Computed values

Ba₂LaNbO₆ (Fm3̄m, No. 225) was studied in r2SCAN, where its calculated direct-gap volume deformation potential aV equals -2.83 eV and its bulk modulus under hydrostatic loading equals 134 GPa.